Simulation summary

Crystal; Space group; System; Functional; Remark; Conduction band minimum below the vacuum level [eV]; measured
(101)-oriented Bi2O2Te surface; I4/mmm, tetragonal; slab thickness = 3.8 Å; PBEsol; -; 3.7; -
(11-20)-oriented GaAlPSb surface; R3m, rhombohedral; slab thickness = 6.2 Å; LDA; -; 4.9; -
(110)-oriented monoclinic Ga2O3 surface; -; slab thickness = 9.0 Å; PBE; doubtful: the cells may differ in a second way, such as a distortion that only some of them made, so their differences needn't come from the stated change; 5.0; Ga2O3 (C2/m): electron affinity = 4 eV
(11-20)-oriented Al2AsSb surface; P3m1, trigonal; slab thickness = 4.2 Å; PBE; -; 3.8; -
(11-20)-oriented GaAl2PAs2 surface; P3m1, trigonal; slab thickness = 4.0 Å; SCAN; -; 3.7; -
(11-20)-oriented In3AlN4 surface; P3m1, trigonal; slab thickness = 8.6 Å; PBEsol; -; 4.8; -
(11-20)-oriented Cu2InAlO4 surface; P-3m1, trigonal; slab thickness = 7.8 Å; PBE+U+D3(BJ); -; 4.3; -
Li2ClBr; P4/mmm; (110) surface, 16.0 Å film; HSE06@PBE; -; 1.3; -
GeP; C2/m; sheet, 2 layers; PBE+D3(BJ); -; 4.2; -
rock-salt RbF; Fm-3m; (001) surface, 23.0 Å film; PBE; -; 0.8; -
(11-20)-oriented ScAlN2 surface; P3m1, trigonal; slab thickness = 5.0 Å; LDA; -; 2.7; -
(110)-oriented KNaSe surface; F-43m, cubic; slab thickness = 10.3 Å; PBEsol; -; 1.9; -
LiGaCl4; C2/m, monoclinic; 2D sheet, 2 monolayers; HSE06@PBE; -; 4.1; -
In2Te5; Cmc21; sheet, 1 layer; HSE06@PBE; -; 3.7; -
(11-20)-oriented InGaAs2 surface; P3m1, trigonal; slab thickness = 8.4 Å; PBEsol; -; 4.1; -
anatase HfO2; I41/amd; (001) surface, 10.5 Å film; PBE; -; 2.3; HfO2 (phase not stated): electron affinity = 2.5 eV
(010)-oriented Mg2ZnO3 surface; Immm, orthorhombic; slab thickness = 8.5 Å; PBEsol+D3(BJ); -; 2.4; -
(010)-oriented HfZrO4 surface; P21/c, monoclinic; slab thickness = 4.8 Å; HSE06@PBE; -; 2.8; -
(110)-oriented zinc-blende HgSe surface; F-43m, cubic; slab thickness = 11.1 Å; PBE+D3(BJ); -; 5.0; -
(010)-oriented In2AlAs2Sb surface; Imm2, orthorhombic; slab thickness = 6.5 Å; HSE06; -; 4.6; -
WMoSe4; C2/m; sheet, 1 layer; vdW-DF-C09; -; 4.0; -
(0001)-oriented beta-Si3N4 surface; -; slab thickness = 4.4 Å; r²SCAN+D3(BJ); -; 4.3; Si3N4 (amorphous): electron affinity = 2.1 eV
(001)-oriented cubic Na3SbS4 surface; -; slab thickness = 10.7 Å; PBEsol; -; 4.2; -
ZrTiO4; C2/m; (001) surface, 6.5 Å film; PBEsol; -; 4.8; -
(110)-oriented BCT-ZnO surface; -; slab thickness = 5.9 Å; r²SCAN+D3(BJ); -; 4.6; ZnO (P63mc): electron affinity = 4.3 eV
rock-salt CsBr; Fm-3m; (001) surface, 10.8 Å film; HSE06; -; 1.1; -
HfSn2S3Se3; -; 2D sheet; LAK; doubtful; 5.2; -
PbBr2; R-3m, rhombohedral; 2D sheet, 3 monolayers; HSE06; -; 4.1; -
(010)-oriented InGa5As6 surface; Cm, monoclinic; slab thickness = 12.4 Å; LDA; -; 4.5; -
Ge2BiSbTe5; Cm; (010) surface, 12.3 Å film; HSE06; doubtful: the k-mesh, or the interpolation on it, may be too coarse; 3.9; -
YScInN3; Imm2; (010) surface, 4.7 Å film; HSE06; -; 2.0; -
(11-20)-oriented Ga2PAs surface; P3m1, trigonal; slab thickness = 5.9 Å; HSE06@PBE; -; 4.3; -